Simulation summary

HSE06 predicts that Mn2 O5 V1 (C2/c) has a highest magnetic moment on any atom of 4.16 μ_B, a spontaneous magnetization of 0.12 T and a min(E_non-FM) − E_FM of -35 meV per magnetic atom. r2SCAN+U gives Cd2 Co1 O4 (Fd-3m) a highest magnetic moment on any atom of 3.00 μ_B, a spontaneous magnetization of 0.00 T and a min(E_non-FM) − E_FM of -88 meV per magnetic atom. r2SCAN+U predicts that Fe2 Mo1 O6 (Cc) has a highest magnetic moment on any atom of 3.91 μ_B, a spontaneous magnetization of 0.00 T and a min(E_non-FM) − E_FM of -132 meV per magnetic atom. r2SCAN gives Ge1 Ru1 Ti4 (P21/m) a highest magnetic moment on any atom of 0.89 μ_B, a spontaneous magnetization of 0.00 T, a magnitude of the spin polarisation of the Fermi-level density of states of 0.00 % and a min(E_non-FM) − E_FM of -18 meV per magnetic atom. r2SCAN predicts that As1 Co1 Mn1 (F-43m) has a highest magnetic moment on any atom of 3.45 μ_B, a spontaneous magnetization of 0.82 T, a magnitude of the spin polarisation of the Fermi-level density of states of 98 % and a min(E_non-FM) − E_FM of 105.8 meV per magnetic atom. r2SCAN gives NbCo (R-3m) (remark: the magnetic order is undecided) a highest magnetic moment on any atom of 1.91 μ_B, a spontaneous magnetization of 0.27 T, a magnitude of the spin polarisation of the Fermi-level density of states of 14 % and a min(E_non-FM) − E_FM of -7.4 meV per magnetic atom. r2SCAN predicts that Gd1 O3 Ru1 (Pnma) (remark: the magnetic order is undecided) has a highest magnetic moment on any atom of 6.84 μ_B, a spontaneous magnetization of 0.00 T and a min(E_non-FM) − E_FM of -9 meV per magnetic atom. r2SCAN+U+rVV10 gives FeO(OH)·H2O (P21/c) a highest magnetic moment on any atom of 3.94 μ_B, a spontaneous magnetization of 0.00 T and a min(E_non-FM) − E_FM of -166 meV per magnetic atom. r2SCAN+U gives O2 W1 (P42/mnm) a highest magnetic moment on any atom of 1.01 μ_B, a spontaneous magnetization of 0.67 T, a magnitude of the spin polarisation of the Fermi-level density of states of 100 % and a min(E_non-FM) − E_FM of 19 meV per magnetic atom. PBEsol predicts that Fe4 Ni2 Sb7 Sc2 V5 (I-4m2) (remark: the magnetic order is undecided) has a highest magnetic moment on any atom of 0.52 μ_B, a spontaneous magnetization of 0.04 T, a magnitude of the spin polarisation of the Fermi-level density of states of 53 % and a min(E_non-FM) − E_FM of 0.0 meV per magnetic atom. r2SCAN+rVV10 gives Al1 Fe1 Sb1 (F-43m) a highest magnetic moment on any atom of 2.12 μ_B. r2SCAN gives Ba1 K1 Mo1 Nb1 O6 (P-43m) (remark: the magnetic order is undecided) a highest magnetic moment on any atom of 0.82 μ_B, a spontaneous magnetization of 0.02 T and a magnitude of the spin polarisation of the Fermi-level density of states of 81 %. r2SCAN predicts that FeSe2 (I-42d) has a highest magnetic moment on any atom of 2.90 μ_B, a spontaneous magnetization of 0.00 T, a magnitude of the spin polarisation of the Fermi-level density of states of 0.00 % and a min(E_non-FM) − E_FM of -263 meV per magnetic atom. r2SCAN+rVV10 predicts that Cr2 Ni2 Se5 (C2/m) (remark: the magnetic order is undecided) has a highest magnetic moment on any atom of 2.91 μ_B and a spontaneous magnetization of 0.22 T. r2SCAN predicts that Nb6Mn6Ge3SiBAs (P3) has a highest magnetic moment on any atom of 3.07 μ_B, a spontaneous magnetization of 0.00 T, a magnitude of the spin polarisation of the Fermi-level density of states of 0.00 % and a min(E_non-FM) − E_FM of -57 meV per magnetic atom. r2SCAN+U predicts that O12 Si1 V5 (P2/m) has a highest magnetic moment on any atom of 0.78 μ_B, a spontaneous magnetization of 0.00 T and a min(E_non-FM) − E_FM of -6 meV per magnetic atom. r2SCAN+U gives In2 Ni1 O6 Sn1 (R3) a highest magnetic moment on any atom of 1.71 μ_B, a spontaneous magnetization of 0.00 T and a min(E_non-FM) − E_FM of -1.5 meV per magnetic atom. r2SCAN predicts that Hf3V2O8 (P2/c) has a highest magnetic moment on any atom of 2.01 μ_B, a spontaneous magnetization of 0.00 T and a min(E_non-FM) − E_FM of -387 meV per magnetic atom. r2SCAN+U predicts that Ba2FeCrO5 (Cm) has a highest magnetic moment on any atom of 3.65 μ_B, a spontaneous magnetization of 0.00 T and a min(E_non-FM) − E_FM of -121 meV per magnetic atom. r2SCAN+U gives VMo2O6 (P42/mnm) a highest magnetic moment on any atom of 1.14 μ_B, a spontaneous magnetization of 0.59 T, a magnitude of the spin polarisation of the Fermi-level density of states of 100 % and a min(E_non-FM) − E_FM of 17 meV per magnetic atom. r2SCAN predicts that Au1 C6 Co2 Ti6 (Cmme) (remark: the magnetic order is undecided) has a highest magnetic moment on any atom of 1.67 μ_B, a spontaneous magnetization of 0.00 T, a magnitude of the spin polarisation of the Fermi-level density of states of 0.00 % and a min(E_non-FM) − E_FM of -2.6 meV per magnetic atom. r2SCAN gives Ba1 Ir1 Ni1 O6 Rb1 (R-3m) (remark: the magnetic order is undecided) a highest magnetic moment on any atom of 1.78 μ_B, a spontaneous magnetization of 0.34 T and a min(E_non-FM) − E_FM of 0.0 meV per magnetic atom. r2SCAN+U predicts that Fe3MoO6 (P-1) has a highest magnetic moment on any atom of 3.89 μ_B, a spontaneous magnetization of 0.22 T and a min(E_non-FM) − E_FM of -252 meV per magnetic atom. r2SCAN predicts that Al1 Cr2 N4 Ti1 (P3m1) (remark: the magnetic order is undecided) has a highest magnetic moment on any atom of 2.50 μ_B and a min(E_non-FM) − E_FM of -52 meV per magnetic atom.